Relaxed structures from a DFT study of In on Hf's site near the interface of amorphous HfO2 on amorphous In2O3

They can include metastable forms and reference structures, such as a clean host or a free molecule. Learned potentials proposed many of the starting structures, and made any amorphous part.

A periodic cell (Hf79In105O316, charge +1), relaxed in HSE06:
500
Lattice="11 11 0 -11 11 0 0 0 26.2338" pbc="T T T"
O -0.124 9.482 0.029
O -0.141 20.468 0.039
Hf -3.292 8.107 0.246
Hf 7.713 8.096 0.244
Hf -5.434 5.477 0.329
O -1.487 7.161 0.327
O -5.231 9.449 0.32
O 5.797 9.457 0.293
Hf -5.452 16.483 0.312
O -1.494 18.134 0.306
O -0.031 4.517 0.371
O -0.023 15.517 0.423
O 3.849 6.435 0.505
O 3.864 17.429 0.503
In 1.766 5.647 0.578
In -1.191 11.21 0.647
O -9.995 11.826 0.615
O 1.039 11.83 0.583
In 1.786 16.641 0.589
In 9.805 11.203 0.695
O -3.291 11.843 0.76
O 7.71 11.852 0.777
O 2.683 3.662 0.994
O 2.695 14.647 1.004
O -8.262 9.702 1.125
O 2.732 9.675 1.127
In 4.253 8.289 1.346
In 0.72 2.881 1.42
In -6.806 8.272 1.371
In -5.307 11.342 1.411
In 5.705 11.342 1.416
In 0.741 13.872 1.426
O -4.521 7.122 1.602
O 6.475 7.113 1.6
O -7.244 12.29 1.618
O 3.762 12.267 1.615
O -2.361 9.349 1.681
O 8.642 9.328 1.685
In -0.282 8.321 1.906
O -1.118 12.938 1.924
In -0.249 19.292 1.903
O -1.132 1.968 1.953
In -3.074 13.847 2.049
In 7.901 13.857 2.043
O 1.458 7.17 2.072
O -5.429 15.604 2.091
O 5.538 15.616 2.117
O 1.559 18.224 2.06
In -8.915 11.157 2.47
In 2.094 11.15 2.464
O -4.902 13.017 2.638
O 6.081 13.028 2.647
In -6.8 14.084 2.686
In 4.171 14.073 2.7
O 0.914 4.68 2.869
O 0.998 15.748 2.901
O -2.725 15.716 2.979
O 0.207 10.139 3.08
O 0.231 21.106 3.065
O -2.821 4.697 3.158
O 1.306 1.938 3.317
O 4.204 7.597 3.34
In -3.521 9.287 3.343
O -5.387 10.227 3.278
O 5.637 10.217 3.259
O 1.334 12.948 3.301
In -4.677 6.048 3.442
O -6.726 7.51 3.377
In 7.489 9.254 3.361
In -4.436 16.921 3.409
In -0.878 5.362 3.592
In -0.855 16.309 3.614
O -0.993 7.443 3.721
O -0.921 18.407 3.728
In 2.381 6.47 3.755
In 2.341 17.436 3.793
In -0.754 1.52 4.003
In -0.74 12.457 3.955
O 3.473 4.547 4.118
O -2.77 13.042 4.118
O 8.217 13.036 4.103
O 3.465 15.533 4.168
O -3.857 7.645 4.436
O 7.218 7.578 4.424
O -8.321 10.575 4.519
O 2.653 10.589 4.52
In 1.589 3.609 4.609
In -4.681 11.998 4.582
In 6.315 11.984 4.592
O 4.323 13.05 4.649
O -6.667 13.063 4.647
In 1.555 14.611 4.661
In -6.775 9.071 4.84
In 4.22 9.098 4.818
O -0.579 14.429 4.778
O -0.595 3.487 4.897
O 7.905 10.488 4.947
O -3.115 10.489 4.961
In 0.798 20.593 5.031
In 0.775 9.601 5.051
O 2.229 8.066 5.242
In -2.904 3.773 5.277
O 2.248 19.041 5.259
O -4.699 5.119 5.385
O -4.598 16.044 5.385
O 1.288 5.604 5.495
In -2.103 7.556 5.586
In -2.709 14.598 5.55
O 1.258 16.59 5.576
In -2.023 18.519 5.605
O -0.289 0.475 5.699
O -1.813 5.541 5.685
O -0.31 11.472 5.708
O -1.775 16.491 5.678
In -6.217 14.769 5.798
In 4.739 14.76 5.819
O 5.095 10.737 6.116
In -7.808 11.916 6.129
In 3.207 11.899 6.129
O -5.919 10.751 6.167
O -4.332 13.428 6.222
O 6.655 13.504 6.195
O 1.809 2.572 6.397
O -0.692 8.894 6.449
O 1.818 13.552 6.427
O -0.628 19.888 6.435
O -6.386 7.977 6.638
O 4.635 7.975 6.598
In 9.012 10.538 6.665
In -2.028 10.566 6.685
In -0.218 4.815 6.823
In 2.626 6.748 6.9
In -0.25 15.96 7.033
In 2.577 17.74 6.983
In 6.023 6.39 7.12
O 7.613 7.913 7.14
O 4.157 5.27 7.167
In -5.043 6.379 7.185
O -3.433 7.872 7.163
O 4.137 16.246 7.228
O -1.369 14.119 7.426
In 0.323 12.62 7.543
O -6.806 13.41 7.453
O 4.206 13.372 7.458
In 0.351 1.583 7.559
O -9.09 10.935 7.614
O 1.866 10.919 7.595
O -1.143 3.139 7.7
In 5.756 9.382 7.838
In -5.326 9.407 7.867
In -5.017 12.411 7.866
In 6.039 12.454 7.873
O 7.422 10.834 8.03
O 1.52 5.03 8.079
O -3.609 10.787 8.092
O 1.56 16.025 8.144
O 1.507 7.719 8.34
O -0.916 17.439 8.345
O -0.898 11.14 8.406
O 10.156 11.077 8.392
In 2.949 3.656 8.543
O -1.204 5.988 8.478
O -3.705 16.187 8.545
O -3.831 5.194 8.631
In 0.406 9.428 8.551
In 2.96 14.624 8.551
O 1.678 18.693 8.564
In 0.399 20.283 8.603
O 4.72 10.952 8.926
O -6.292 11.018 8.998
In -2.839 7.23 9.072
O 5.967 7.681 9.06
O -5.069 7.759 9.117
In -2.717 18.207 9.051
O 1.523 2.186 9.36
In -1.966 3.99 9.419
O 1.549 13.147 9.372
In -2.276 14.485 9.351
In 0.612 6.212 9.495
In 2.716 11.343 9.566
In -8.312 11.372 9.599
O -4.409 13.447 9.571
O -1.412 8.845 9.651
O 6.516 13.311 9.684
In 0.695 17.052 9.738
O -1.416 19.88 9.679
O -0.491 15.286 9.943
In -2.412 10.81 10.045
In 8.674 10.852 9.975
O 4.065 4.382 10.076
In -4.929 15.548 10.123
O 4.037 15.166 10.188
In 6.05 15.345 10.185
O 1.449 9.925 10.366
O -9.583 9.982 10.425
O -0.246 4.545 10.519
O -1.577 1.891 10.624
O -1.724 12.772 10.611
O 6.754 9.972 10.731
In 5.641 11.718 10.816
In -5.451 11.964 10.85
O -4.399 10.104 10.864
In 0.429 2.66 11.15
In 5.734 8.02 11.126
In 0.454 13.926 11.139
O -3.092 7.35 11.165
O 3.607 7.439 11.233
In -5.356 7.987 11.171
O -3.038 18.305 11.151
O -3.071 4.278 11.263
O 0.583 7.094 11.338
O 3.683 11.942 11.33
O -7.416 12.297 11.273
O -3.143 15.273 11.257
O 3.578 18.415 11.282
O 0.46 18.186 11.44
O 1.656 15.818 11.54
O -5.251 5.846 11.686
O 5.798 5.937 11.696
In -1.258 8.249 11.721
In -1.301 19.289 11.792
In 3.738 5.44 11.936
In 2.034 8.602 11.855
In 3.657 16.397 11.938
In 1.997 19.597 11.861
O 1.995 4.203 12.017
O 9.057 10.307 12.039
O -2.07 10.193 12.16
In -2.654 13.611 12.405
In 8.321 13.558 12.401
O 6.772 12.161 12.463
O -4.284 12.311 12.48
In 0.225 5.341 12.59
In -3.351 5.874 12.685
In -3.273 16.864 12.706
O 0.981 1.467 12.835
O 1.173 12.809 12.784
O -0.762 14.698 12.843
O -0.704 3.548 12.989
In 3.223 13.081 12.973
In -7.96 13.429 13.018
In 0.241 16.544 13.018
O 5.838 8.769 13.137
In -4.008 10.348 13.095
O 4.404 14.708 13.114
O -6.402 14.768 13.108
O -1.446 6.691 13.242
O -5.185 8.662 13.185
O 0.194 8.968 13.183
In 7.249 10.288 13.245
O 0.192 20.068 13.291
In 10.465 10.983 13.389
O -1.477 17.81 13.398
O -7.912 9.086 13.542
O 3.104 9.07 13.567
In -0.869 10.681 13.787
O 9.198 12.5 14.045
O -1.692 12.58 13.997
O 4.04 6.189 14.096
O 7.158 14.453 14.112
O -3.69 14.58 14.149
O 4.024 17.092 14.205
O 0.914 6.306 14.344
O 1.424 15.173 14.342
O -7.169 11.997 14.366
O -4.239 17.114 14.536
O -4.178 5.992 14.556
O 3.658 11.965 14.637
Hf 0.181 13.639 14.556
Hf 0.096 2.633 14.701
O 1.694 3.709 14.665
Hf -6.522 8.113 14.734
Hf 4.597 8.163 14.689
O 8.787 9.37 14.69
In -8.67 10.591 14.727
O 0.858 17.643 14.735
In 2.216 10.389 14.847
Hf -5.498 15.415 14.751
Hf 5.39 15.351 14.789
Hf -0.488 7.697 14.9
O -2.001 9.203 14.905
O -4.032 11.294 15.11
O 0.515 11.495 15.1
Hf -0.497 19.108 15.123
O 0.514 0.603 15.219
O 6.846 11.351 15.167
Hf 2.504 5.625 15.388
Hf 2.425 16.55 15.547
Hf 7.888 13.217 15.589
Hf -3.024 13.267 15.581
O -1.389 3.602 15.655
O 1.076 8.682 15.697
O -1.289 14.627 15.656
O 1.177 20.096 15.734
O 6.273 8.49 15.812
O 3.75 4.118 15.923
O -4.876 8.352 15.859
O 3.584 14.884 15.908
O -7.128 9.811 16.027
O 3.868 9.748 16.064
Hf -5.98 11.6 16.12
O -1.666 6.458 16.18
Hf 4.929 11.622 16.215
O -5.074 13.599 16.197
O 5.885 13.632 16.246
O 3.382 7.246 16.294
O -1.732 17.553 16.283
O 3.275 18.281 16.327
Hf -3.799 6.848 16.402
Hf -3.786 17.866 16.44
Hf 8.025 10.06 16.504
O 0.961 13.403 16.542
Hf -2.786 10.141 16.605
O 9.037 11.843 16.635
O -1.831 11.936 16.564
O -5.267 5.388 16.664
O -5.208 16.412 16.679
O -7.772 12.396 16.897
O 0.719 2.418 16.96
O -0.952 20.459 16.967
Hf -0.042 0.571 17.311
Hf -1.619 4.703 17.286
O 1.664 5.209 17.26
O -0.775 9.81 17.275
Hf -1.595 15.732 17.28
Hf 2.521 3.346 17.386
Hf 2.264 8.545 17.351
Hf 0.105 11.724 17.45
O -2.985 14.26 17.447
O 1.765 16.069 17.392
Hf 2.263 19.663 17.354
O -2.981 3.209 17.5
O -4.674 10.656 17.456
O 6.229 10.683 17.513
Hf 2.573 14.1 17.616
O -2.969 8.356 17.686
O 1.725 10.467 17.736
O 3.726 12.214 17.674
O 7.854 8.373 17.794
O -6.952 11.866 17.956
Hf -4.796 14.989 17.957
Hf 6.232 15.012 17.976
O -9.5 10.544 18.098
O 0.696 18.524 18.09
O -3.318 5.625 18.203
O 0.651 7.529 18.172
O -3.342 16.611 18.252
O -6.684 14.429 18.454
O 4.388 14.52 18.53
O -0.45 4.515 18.834
O 8.485 10.407 18.842
O -0.376 15.44 18.776
Hf -1.04 8.652 18.9
O -2.587 10.378 18.908
Hf -1.053 19.562 18.857
O 1.487 12.613 18.957
Hf -4.448 9.638 19.149
O -0.928 12.526 19.07
O -0.513 1.386 19.207
O -7.798 8.837 19.173
O 3.137 8.956 19.205
Hf 6.586 9.647 19.162
Hf 1.134 5.87 19.326
O -5.099 7.764 19.35
Hf 1.245 16.8 19.34
O 5.813 7.814 19.39
Hf 2.953 11.129 19.364
O 2.003 3.535 19.454
O 3.079 6.092 19.622
In -8.029 10.925 19.617
O 2.104 14.834 19.619
O 3.202 17.096 19.704
O 4.964 10.673 19.923
O -1.983 18.166 19.923
O -1.955 7.188 19.953
O -4.915 15.396 20.028
O -5.982 10.517 20.108
Hf 0.233 13.9 20.133
O 6.177 15.434 20.064
Hf 0.124 3.032 20.238
Hf -3.821 6.358 20.223
Hf -3.874 17.345 20.201
O -0.48 9.921 20.329
O -0.56 20.805 20.326
Hf -6.968 14.531 20.449
Hf -6.949 7.589 20.529
Hf 3.986 7.561 20.49
Hf 9.015 11.533 20.465
Hf -2.06 11.573 20.487
Hf 4.081 14.691 20.496
O 0.479 7.429 20.644
O 7.236 12.741 20.628
O 0.458 18.373 20.588
O -3.807 12.741 20.65
O 3.702 12.696 20.746
O -7.373 12.612 20.843
O -3.763 10.184 21.116
O 7.199 10.205 21.086
O 0.308 4.922 21.18
O 1.975 10.711 21.223
O 0.278 15.87 21.179
O -2.549 5.097 21.333
O -2.6 16.084 21.28
O -1.479 2.474 21.367
O -9.179 10.685 21.378
O -1.408 13.445 21.372
O -5.473 6.604 21.514
O 5.452 6.583 21.488
Hf 5.621 11.768 21.512
Hf -5.328 11.69 21.638
Hf 0.878 9.08 21.769
Hf -3.582 14.447 21.849
Hf -1.116 17.471 21.833
Hf 0.829 19.991 21.782
O 3.158 4.581 21.915
Hf -1.113 6.537 21.88
Hf 7.441 14.453 21.854
O 1.051 2.439 22
O 2.791 8.017 22.042
O 1.1 13.436 21.997
O 3.188 15.658 22.004
O -3.221 18.534 22.018
O 2.786 19.005 22.049
O -3.176 7.547 22.061
O -5.65 13.811 22.13
O 5.376 13.84 22.132
O -1.681 11.093 22.438
O 9.336 11.083 22.411
O -0.974 8.503 22.681
O -1.01 19.45 22.665
O -6.766 10.907 22.801
O 4.284 10.944 22.753
Hf 2.486 12.051 22.821
Hf -2.944 9.517 22.923
Hf 8.029 9.508 22.905
Hf -8.538 12.035 22.867
Hf 1.321 4.422 23.031
Hf 1.319 15.419 23.005
O 0.689 17.454 23.148
O -4.54 4.75 23.228
O 0.675 6.442 23.185
O -4.558 15.749 23.19
Hf -0.785 1.738 23.343
Hf -0.763 12.75 23.306
Hf -4.534 6.774 23.398
Hf 6.438 6.776 23.369
O -4.238 11.285 23.54
O -2.803 13.732 23.523
O 6.137 8.806 23.633
O 6.809 11.269 23.581
O 8.201 13.734 23.55
Hf -6.578 15.353 23.569
Hf 4.436 15.359 23.625
O -4.846 8.806 23.682
O 0.834 11.558 23.824
O -8.025 13.8 23.836
O 3.011 13.782 23.836
O 4.527 6.398 23.932
O 1.166 8.999 23.851
O -10.189 11.599 23.919
O -1.726 17.202 23.923
O 1.128 19.997 23.864
O -0.263 3.628 23.979
O -1.737 6.247 23.95
Hf 2.61 7.285 24.028
O -0.232 14.615 24.008
O 4.545 17.404 23.967
Hf 2.601 18.267 24.033
O 2.505 5.196 24.474
O 2.491 16.188 24.5
Hf -5.997 10.261 24.59
Hf 5.029 10.286 24.552
Hf -0.532 7.846 24.728
Hf -0.549 18.82 24.709
O -2.419 8.979 24.841
O 8.563 8.951 24.814
O 3.513 8.893 24.945
O -7.866 11.429 24.921
O 3.15 11.415 24.883
O -7.522 8.894 24.954
O -1.635 12.107 25.052
O 9.365 12.094 25.078
Hf -3.567 12.74 25.129
Hf 7.428 12.716 25.13
In -1.613 4.671 25.305
In -1.582 15.666 25.325
O -4.101 6.526 25.417
O -4.133 17.54 25.393
O -6.029 14.87 25.478
O 4.974 14.86 25.524
O 1.252 7.293 25.614
Hf -9.266 10.119 25.562
Hf 1.771 10.107 25.561
O -5.518 12.102 25.608
O 5.48 12.105 25.612
O 1.228 18.263 25.608
In -7.444 13.248 25.889
In 3.549 13.227 25.892
O -3.16 3.569 26.217
O -3.145 14.55 26.193

A periodic cell (Hf79In105O316, net moment 1 μB), relaxed in HSE06:
500
Lattice="11 11 0 -11 11 0 0 0 26.2338" pbc="T T T"
O -0.138 20.508 0.048
O -0.116 9.502 0.051
Hf -3.292 8.128 0.249
Hf 5.511 5.56 0.323
O -1.493 7.17 0.306
Hf 7.703 8.143 0.253
O -5.215 9.465 0.315
O 5.794 9.489 0.293
O -1.5 18.177 0.309
O -0.03 4.541 0.435
Hf -5.432 5.525 0.357
O -0.023 15.546 0.415
O 3.811 6.501 0.534
O 3.86 17.463 0.528
In -1.171 11.237 0.638
O -9.965 11.862 0.6
O 1.053 11.861 0.58
In 1.776 16.677 0.595
In 1.749 5.692 0.664
In 9.809 11.239 0.654
O -3.259 11.849 0.744
O 7.725 11.869 0.752
O 2.703 3.69 1.007
O 2.707 14.684 0.997
O -8.281 9.727 1.125
O 2.752 9.724 1.125
In 0.755 2.893 1.42
In -6.8 8.323 1.365
In 4.253 8.334 1.407
In -5.27 11.368 1.407
In 5.725 11.369 1.408
In 0.758 13.904 1.421
O -4.477 7.127 1.638
O 6.451 7.184 1.635
O -7.215 12.306 1.615
O 3.782 12.304 1.618
O -2.356 9.334 1.706
O 8.64 9.345 1.712
O -1.104 1.966 1.929
In -0.297 8.346 1.932
O -1.094 12.964 1.915
In -0.277 19.338 1.921
In -3.048 13.866 2.029
O 1.477 7.267 2.113
In 7.945 13.868 2.05
O 5.572 15.627 2.13
O -5.449 15.655 2.094
O 1.499 18.238 2.072
In -8.889 11.182 2.473
In 2.112 11.176 2.469
O 6.119 13.041 2.644
O -4.88 13.056 2.624
In -6.796 14.107 2.698
In 4.201 14.095 2.704
O 1.021 4.778 2.903
O 1.007 15.754 2.899
O -2.702 4.726 3
O -2.713 15.734 2.965
O 0.21 10.182 3.096
O 0.215 21.171 3.093
O 1.355 1.974 3.302
O -6.812 7.611 3.348
O -5.352 10.24 3.252
O 5.636 10.229 3.254
O 1.355 12.966 3.3
In -4.413 5.917 3.441
O 4.185 7.604 3.383
In -3.534 9.22 3.362
In 7.467 9.232 3.372
In -4.431 16.924 3.418
In -0.832 5.331 3.629
In -0.842 16.328 3.605
O -0.931 18.43 3.749
In 2.352 6.482 3.813
O -0.957 7.433 3.758
In 2.355 17.471 3.784
In -0.715 12.455 3.94
In -0.714 1.464 3.951
O -2.744 13.04 4.1
O 8.256 13.04 4.123
O 3.493 4.542 4.175
O 3.489 15.536 4.168
O -3.811 7.579 4.477
O 7.21 7.57 4.455
O -8.329 10.586 4.513
O 2.669 10.587 4.518
In -4.655 11.986 4.557
In 6.345 11.989 4.572
O -6.644 13.047 4.639
O 4.353 13.039 4.649
In 1.59 3.627 4.663
In 1.585 14.622 4.657
O -0.548 3.442 4.78
In -6.783 9.084 4.84
O -0.555 14.434 4.791
In 4.208 9.085 4.863
O -3.086 10.473 4.93
O 7.89 10.469 4.962
In 0.797 9.604 5.054
In 0.798 20.604 5.052
O 2.229 8.064 5.32
O 2.233 19.057 5.29
O -4.577 5.023 5.41
O -4.582 16.028 5.39
In -2.698 14.583 5.536
In -2.683 3.583 5.562
O 1.29 5.595 5.584
In -2.031 7.51 5.636
O 1.284 16.595 5.566
In -2.02 18.509 5.631
O -0.296 0.474 5.702
O -1.758 5.485 5.692
O -0.289 11.477 5.699
O -1.775 16.481 5.655
In 4.801 14.747 5.804
In -6.202 14.753 5.805
O -5.9 10.725 6.128
In -7.784 11.899 6.117
In 3.207 11.899 6.13
O 5.089 10.72 6.158
O -4.315 13.415 6.206
O 6.687 13.41 6.225
O 1.826 2.549 6.43
O 1.821 13.557 6.433
O -0.639 8.892 6.459
O -0.636 19.893 6.458
O -6.351 7.947 6.593
O 4.64 7.947 6.62
In -1.992 10.545 6.65
In 9.002 10.541 6.673
In -0.216 4.935 7.026
In 2.625 6.734 7.008
In -0.241 15.923 6.981
In 2.612 17.73 6.974
In -4.988 6.353 7.13
In 6.026 6.358 7.12
O 4.194 5.232 7.224
O -3.392 7.859 7.184
O 7.606 7.854 7.163
O 4.165 16.231 7.202
O -1.345 3.103 7.43
O -6.778 13.366 7.444
O 4.216 13.365 7.444
O -1.361 14.102 7.444
In 0.347 1.567 7.54
In 0.333 12.572 7.532
O -9.102 10.89 7.579
O 1.894 10.905 7.598
In -5.241 9.336 7.836
In -4.994 12.362 7.83
In 5.728 9.355 7.855
In 5.998 12.364 7.851
O -3.58 10.773 8.014
O 1.59 5.015 8.148
O 7.411 10.766 8.059
O 1.537 15.992 8.135
O -0.884 6.428 8.328
O -0.941 17.416 8.283
O -0.858 11.076 8.392
O 10.145 11.081 8.399
In 2.963 3.587 8.539
In 2.938 14.59 8.509
O -3.703 5.132 8.574
O 1.689 7.683 8.581
In 0.377 9.252 8.591
O -3.737 16.136 8.601
O 1.67 18.658 8.551
In 0.392 20.264 8.587
O -6.267 10.931 8.927
O -5.109 7.619 9.04
O 4.704 10.96 8.977
In -2.693 7.129 9.055
O 5.949 7.671 9.066
In -2.731 18.155 9.065
In -2.27 3.471 9.347
In -2.314 14.478 9.347
O 1.544 2.122 9.365
O 1.498 13.145 9.358
In -8.297 11.293 9.551
In 2.662 11.323 9.581
O -4.362 13.354 9.566
O 6.614 13.368 9.574
In 0.721 6.039 9.745
O -1.418 8.831 9.695
In 0.65 17.046 9.684
O -1.417 19.84 9.685
O -0.509 4.308 9.963
In -2.343 10.767 9.976
In 8.643 10.791 10.006
O -0.595 15.359 10.029
O 4.054 15.169 10.111
In 6.048 15.446 10.124
O 4.031 4.127 10.191
In -4.987 15.443 10.15
O -9.551 9.901 10.399
O 1.362 9.968 10.436
O -1.683 1.789 10.608
O -1.679 12.778 10.632
O -4.247 9.951 10.671
O 6.68 10.03 10.792
In -5.32 11.722 10.78
In 5.595 11.83 10.824
In 0.417 2.886 11.11
O -3.084 7.244 11.127
In -5.273 7.952 11.069
In 5.643 7.986 11.091
In 0.344 13.87 11.078
O -3.086 18.293 11.148
O 3.545 7.418 11.217
O -3.177 4.224 11.284
O -7.282 11.977 11.26
O 3.616 12.073 11.306
O -3.221 15.217 11.32
O 0.464 18.1 11.438
O 1.643 4.801 11.521
O 0.435 7.165 11.46
O -7.388 7.406 11.468
O 1.653 15.67 11.528
O -5.284 5.846 11.667
O 5.702 5.888 11.66
In -1.346 8.23 11.818
In 1.982 8.577 11.845
In -1.31 19.248 11.791
In 3.632 5.408 11.94
In 3.64 16.305 11.891
In 1.978 19.576 11.907
O -1.962 10.249 12.074
O 9.012 10.261 12.066
In -2.73 13.555 12.435
In 8.308 13.566 12.413
O -4.252 12.116 12.472
O 6.724 12.214 12.478
In -3.373 5.814 12.718
O 0.971 12.581 12.713
In -3.39 16.866 12.701
O 1.168 1.763 12.755
O -0.775 3.663 12.844
In -7.774 13.062 12.922
O -0.782 14.641 12.88
In 0.205 16.469 12.93
In 0.203 5.516 12.989
O -5.095 8.68 13.037
In 3.056 13.139 13.004
O 5.754 8.7 13.06
In 7.113 10.258 13.137
O 4.468 14.583 13.053
O -6.588 14.682 13.106
O 0.203 19.987 13.245
O 0.145 9.042 13.34
In -3.757 10.238 13.268
In -0.467 11.006 13.274
O -1.562 6.736 13.372
O -1.545 17.747 13.364
O 3.075 9.066 13.538
O -7.845 9.018 13.63
In 10.2 10.752 13.698
O -1.735 12.527 14.012
O 9.272 12.581 14.016
O 3.899 6.101 14.104
O 3.868 16.858 14.083
O -3.824 14.436 14.19
O 7.237 14.553 14.2
O 1.556 14.942 14.244
O 1.461 4.132 14.29
O -4.55 6.157 14.436
Hf -6.385 7.765 14.354
Hf 0.174 2.656 14.531
O -7.197 11.868 14.51
O -4.422 16.991 14.507
Hf 4.522 8.093 14.643
O 8.792 9.362 14.592
O 3.649 11.974 14.593
Hf 0.12 13.644 14.609
O 0.736 6.531 14.775
O -2.356 9.226 14.751
In -8.754 10.413 14.798
In 2.244 10.414 14.84
Hf 5.343 15.248 14.769
Hf -5.641 15.293 14.789
O 0.707 17.37 14.771
O 0.538 0.562 15.088
O 6.882 11.318 15.107
O 0.522 11.556 15.117
Hf -0.629 18.908 15.139
Hf -0.584 8.052 15.17
O -4.068 11.329 15.164
Hf 2.398 5.559 15.503
Hf 2.385 16.496 15.533
O 6.281 8.453 15.585
Hf -3.042 13.197 15.616
Hf 7.95 13.177 15.611
O -1.302 3.562 15.69
O -1.336 14.575 15.687
O 1.037 19.914 15.703
O -5.195 8.369 15.773
O 1.193 8.881 15.782
O 3.56 3.887 15.913
O 3.583 14.826 15.921
O 3.89 9.738 16.071
O 3.216 18.309 16.124
O -1.9 6.501 16.196
Hf -5.98 11.608 16.15
Hf 4.937 11.619 16.192
O -5.13 13.552 16.249
O 5.895 13.58 16.218
O -1.936 17.376 16.165
O 3.394 7.212 16.308
Hf -3.967 6.898 16.394
Hf -3.924 17.803 16.423
O 0.963 2.446 16.536
Hf 7.978 9.94 16.47
O -5.305 5.328 16.633
Hf -2.858 10.095 16.556
O -7.545 10.195 16.56
O 9.135 11.701 16.559
O -1.799 11.833 16.615
O 0.92 13.461 16.605
O -5.32 16.305 16.7
O -1.286 19.855 16.881
O -0.999 9.215 16.966
Hf -1.655 4.749 17.254
Hf -1.663 15.708 17.31
Hf 2.204 19.607 17.329
Hf 0.03 0.847 17.432
O 1.756 5.095 17.379
Hf 2.343 8.551 17.387
Hf 0.136 11.813 17.438
O 1.821 16.047 17.404
O -2.99 3.223 17.463
O -4.705 10.786 17.513
O 6.272 10.778 17.489
O -3.009 14.198 17.485
Hf 2.519 3.181 17.624
O -3.426 8.414 17.629
O 3.64 12.14 17.616
O -7.319 12.199 17.601
O 7.369 8.335 17.736
Hf 2.601 14.109 17.654
O 1.478 10.39 17.966
Hf -4.793 14.948 18.017
Hf 6.234 15.005 17.986
O 0.747 7.484 18.131
O 0.705 18.383 18.064
O 0.805 21.136 18.066
O -3.41 5.646 18.217
O -3.385 16.59 18.259
O -6.606 14.251 18.551
O 4.422 14.413 18.565
O -0.398 4.465 18.741
O 8.557 10.254 18.814
O -0.374 15.455 18.758
O 1.478 1.656 18.89
O -2.454 10.288 18.851
Hf -0.798 19.704 18.905
O -0.973 1.603 19.038
Hf -0.89 8.627 18.955
O 1.508 12.682 18.962
Hf -4.417 9.665 19.134
Hf 6.585 9.69 19.137
O -0.909 12.562 19.052
O -7.969 9.024 19.19
O 3.208 9.044 19.232
Hf 1.243 16.832 19.343
Hf 1.214 5.825 19.351
O -5.194 7.853 19.396
Hf 2.94 11.154 19.415
In -8.091 11.149 19.524
O 2.13 3.886 19.62
O 3.143 6.27 19.592
O 5.799 7.921 19.59
O 2.143 14.889 19.643
O 3.17 17.265 19.638
O -2.007 7.287 19.874
O 4.982 10.786 19.909
O -1.953 18.3 19.863
O -6.007 10.624 20.016
O -4.916 15.462 20.049
Hf 0.235 2.932 20.133
Hf 0.245 13.949 20.133
O 6.124 15.493 20.074
Hf -3.888 6.419 20.221
Hf -3.844 17.447 20.195
O -0.439 9.972 20.349
Hf -7.006 7.745 20.507
Hf -2.041 11.583 20.455
Hf 8.968 11.552 20.467
Hf -6.897 14.633 20.534
Hf 4.096 14.692 20.532
O -0.541 20.992 20.464
O 0.428 7.497 20.593
Hf 4.013 7.642 20.584
O -3.78 12.793 20.629
O 7.225 12.817 20.636
O 0.458 18.532 20.561
O 3.659 12.721 20.816
O -7.296 12.699 20.892
O 0.284 4.932 21.148
O -3.753 10.234 21.069
O 7.213 10.273 21.069
O 0.28 15.954 21.151
O -2.564 5.149 21.266
O 1.971 10.735 21.255
O -1.391 13.477 21.345
O -2.589 16.165 21.27
O -1.373 2.45 21.36
O -9.102 10.756 21.383
O -5.54 6.699 21.516
Hf 5.64 11.8 21.541
O 5.469 6.57 21.555
Hf -5.344 11.752 21.577
Hf 0.875 9.105 21.811
Hf 7.446 14.509 21.846
Hf -1.117 17.587 21.809
Hf 0.852 20.117 21.822
Hf -1.118 6.554 21.856
Hf -3.551 14.504 21.854
O 1.115 2.49 22.001
O 3.208 4.694 21.972
O -3.189 7.571 22.037
O 1.102 13.493 21.999
O 3.192 15.708 21.994
O -3.2 18.595 22.006
O 2.761 8.062 22.101
O 5.379 13.874 22.145
O 2.772 19.077 22.081
O -5.592 13.877 22.16
O -1.675 11.131 22.408
O 9.273 11.157 22.461
O -0.99 8.528 22.673
O -1.008 19.526 22.693
O -6.721 10.948 22.793
O 4.279 10.953 22.751
Hf 2.508 12.098 22.824
Hf -2.946 9.561 22.915
Hf 8.032 9.569 22.916
Hf -8.496 12.091 22.862
Hf 1.328 4.467 22.994
Hf 1.308 15.487 22.989
O 0.683 6.488 23.139
O 0.672 17.51 23.13
O -4.555 4.813 23.186
O -4.505 15.779 23.249
Hf -0.75 1.789 23.31
Hf -0.745 12.789 23.287
Hf -4.572 6.833 23.381
Hf 6.483 6.801 23.386
O -2.785 2.793 23.525
O -4.201 11.315 23.536
O -2.766 13.755 23.506
O 6.142 8.838 23.636
O 6.782 11.318 23.56
Hf -6.551 15.41 23.619
Hf 4.425 15.414 23.634
O -4.844 8.858 23.655
O 0.846 11.591 23.813
O -7.958 13.837 23.847
O 3.031 13.825 23.84
O -1.719 6.257 23.93
O 1.137 9.023 23.893
O -10.164 11.629 23.893
O -1.749 17.265 23.915
O 1.126 20.042 23.895
O -0.228 3.671 23.995
O 4.572 6.44 24.031
O -0.232 14.665 23.989
O 4.526 17.455 23.98
Hf 2.594 18.322 24.041
Hf 2.607 7.299 24.076
O 2.506 5.225 24.469
O 2.479 16.232 24.486
Hf -5.98 10.31 24.58
Hf 5.027 10.315 24.558
Hf -0.544 7.867 24.727
Hf -0.557 18.87 24.722
O -2.423 9.006 24.831
O 8.553 9.011 24.833
O 3.497 8.938 24.95
O -7.839 11.467 24.917
O 3.159 11.461 24.884
O -7.512 8.938 24.962
O -1.603 12.121 25.031
O 9.38 12.159 25.062
Hf -3.533 12.753 25.108
Hf 7.447 12.771 25.115
In -1.579 4.704 25.323
In -1.581 15.713 25.311
O -4.132 6.577 25.409
O -4.115 17.574 25.431
O -6.013 14.917 25.527
O 4.99 14.917 25.526
O 1.221 7.27 25.621
Hf -9.255 10.178 25.564
Hf 1.772 10.158 25.565
O -5.487 12.134 25.606
O 5.495 12.145 25.61
O 1.216 18.285 25.606
In -7.415 13.283 25.898
In 3.576 13.268 25.893
O -3.135 3.586 26.201
O -3.101 14.549 26.178
